Computed values

Compound, Space group, Case, Method, Remark, Result, measured
Co3ZnSi5, P3m1, -, AM05, -, mean density of states in a window of roughly ±0.4 eV centred on EF 0.489 states/eV per atom, -
MgO, I4/mmm, "neutral missing magnesium atom (v(Mg)), 32-atom supercell at -1.2% (001) epitaxial strain", PBE, -, largest single-site spin moment (m_max) 0.157 μB, -
bcc Mo, -, -, PBE, -, mean density of states in a window of roughly ±0.4 eV centred on EF 0.664 states/eV per atom, -
rock-salt TaC, Fm-3m, -, r2SCAN+rVV10, -, mean density of states in a window of roughly ±0.2 eV centred on EF 0.297 states/eV per atom; Fermi velocity averaged over the Fermi surface 10.13 10⁵ m/s, -
GaAlPSb, -, "(11-20) film, about 8 Å thick (on the ordered crystal's own axes), with N for the outermost Sb", HSE06@PBE, -, electron affinity χ 3.68 eV, -
β-GaS, P63/mmc, "sheet, 2 layers", PBE+D3(BJ), -, valence band maximum below the vacuum level 6.00 eV, GaS (P63/mmc): ionisation energy = 6.5 eV
WTi3Si4, Pmm2, "neutral nitrogen interstitial defect (N(i)), -0.5% biaxial epitaxial strain on (001), i.e. {10-10} of the hexagonal parent, 32-atom simulation cell", PBE, -, largest displacement of a host atom 0.216 Å, -
ordered Ga0.75Al0.25As0.5Sb0.5, P3m1, -, SevenNet-0+D3(BJ) (machine-learned potential), -, C44 15.56 GPa; polycrystalline Poisson's ratio ν (Hill average) 0.345; Vickers hardness HV from an empirical formula 2.874 GPa; vL (polycrystal) 3.962 km/s; polycrystalline shear wave velocity 1.928 km/s; elastic Debye temperature θD 219.0 K, -
MgSiO3, -, "film with its surfaces parallel to the (100) planes, around 12 Å in thickness, indices relative to the ordered structure's axes, outermost O exchanged for Se", PBEsol, -, valence band maximum below the vacuum level 3.97 eV, -
beta-NiAl, -, -, r²SCAN, -, mean density of states in a window of roughly ±0.4 eV centred on EF 0.427 states/eV per atom, -
L12 NbRu3, Pm-3m, "neutral oxygen interstitial defect (O(i)), 32-atom host supercell, Ru-rich regime", SevenNet-0 (machine-learned potential), -, defect formation energy 0.83 eV, -
Mg2ZnO3, P-3m1, "nitrogen dopant on an oxygen site (N(O)) (next to 3 Mg and 3 Zn), +3% equibiaxial strain in (0001) ∥ cubic {111}, replacing 1 in every 12", r²SCAN, doubtful: it includes the strain energy of another functional's geometry, ΔE_sub 5.35 eV, -
BaSrCaMoO6, F-43m, -, r²SCAN, doubtful, average electron effective mass 0.90 m₀, -
Ba2CuO2Br, R-3m, "neutral missing barium atom (v(Ba)), vs. pure elements, 24 atoms/cell", SevenNet-0 (machine-learned potential), -, defect formation energy 5.30 eV, -
SrCaSn2O6, Fm-3m, -, PBE, -, volume 13.7 A^3/atom, -
ordered Hf0.25Ti0.75O2, Cmmm, "nitrogen dopant on an oxygen site (N(O)) (site 2 of 3), 12.5% N substitution", PBEsol, doubtful, largest single-site spin moment (m_max) 0.242 μB, -